First-principles data

## TaRh2 in Pnma
r2SCAN-L results
remark: doubtful: it includes the strain energy of another functional's geometry
E_f: -0.55 eV atom⁻¹

## tetragonal Co2 Si2 Y1 in I4/mmm, No. 139
MACE-MPA-0 (machine-learned potential) results
E_f: -0.83 eV atom⁻¹

## V2Te3 in C2/m
LDA results
remark: doubtful: it includes the strain energy of another functional's geometry
E_f: -0.31 eV atom⁻¹

## PdPtGe in I-4m2
PBEsol results
E_f: -0.45 eV atom⁻¹

## orthorhombic Cs2 Te3 in Immm, No. 71
PET-MAD-S 1.6 (machine-learned potential) results
E_f: -0.92 eV atom⁻¹

## tetragonal Hf2 Mo1 Ru1 in P4/mmm, No. 123
LDA results
remark: doubtful: it includes the strain energy of another functional's geometry
E_f: -0.39 eV atom⁻¹

## Pt2NiGe4 in R-3m
PBEsol results
E_f: -0.36 eV atom⁻¹

## tetragonal As2 Ni7 Ta1 in I4/mmm, No. 139
r2SCAN results
E_f: -0.24 eV atom⁻¹

## monoclinic As1 Li2 S1 Se3 Tl1 in Cm, No. 8
HSE06 results
E_f: -0.68 eV atom⁻¹

## orthorhombic Mg6 S5 Se1 Te2 Zn2 in Fmm2, No. 42
HSE06 results
E_f: -1.23 eV atom⁻¹

## orthorhombic C1 Ge1 Si1 Sn1 in Pmm2, No. 25
PBEsol results
E_f: 0.47 eV atom⁻¹

## cubic O4 Pb1 Sr3 in Pm-3m, No. 221
SevenNet-0 (machine-learned potential) results
E_f: -2.32 eV atom⁻¹

## V2O5 in P21/c
HSE06+D3(BJ) results
remark: doubtful: it includes the strain energy of another functional's geometry
E_f: -2.22 eV atom⁻¹
observed: V2O5 (Pmmn): formation enthalpy = -1552 kJ/mol, or -2.298 eV/atom (298 K)

## tetragonal S4 Ti1 V1 in I4_1md, No. 109
MACE-MPA-0 (machine-learned potential) results
E_f: -0.93 eV atom⁻¹

## monoclinic Co2 Mn1 Ti8 W1 in C2/m, No. 12
MACE-MPA-0 (machine-learned potential) results
E_f: -0.18 eV atom⁻¹

## monoclinic Hf3 Mo4 Si4 Zr1 in Pm, No. 6
SCAN+rVV10 results
remark: doubtful: it includes the strain energy of another functional's geometry
E_f: -0.72 eV atom⁻¹

## chalcopyrite BeSiP2
PBEsol results
E_f: -0.39 eV atom⁻¹

## tetragonal La2 Mg1 Y1 in I-4m2, No. 119
HSE06 results
remark: doubtful: it includes the strain energy of another functional's geometry
E_f: 0.02 eV atom⁻¹

## MgZnGeSiAs4 in I-4
WC results
E_f: -0.18 eV atom⁻¹

## monoclinic Ge1 Ir4 Si3 Zr4 in Pm, No. 6
r2SCAN+rVV10 results
E_f: -1.15 eV atom⁻¹

## orthorhombic C2 Nb3 Ti3 in Pmm2, No. 25
r2SCAN results
E_f: -0.45 eV atom⁻¹

## monoclinic C2 N2 Ni1 S2 in C2/m, No. 12
BEEF-vdW results
E_f: 0.13 eV atom⁻¹
observed: formation enthalpy = 22.8 kcal/mol (298 K)

## tetragonal Pb2 Pd1 in I4/mcm, No. 140
r2SCAN results
E_f: -0.23 eV atom⁻¹

## Ti2SbTe2 in R-3m
HSE06+D3(BJ) results
remark: doubtful: it includes the strain energy of another functional's geometry
E_f: -0.63 eV atom⁻¹